Computed values

AlB2N3 (space group Imm2), (100) surface, 6.8 Å film by DFT (PBE) → electron affinity (EA) 3.3 eV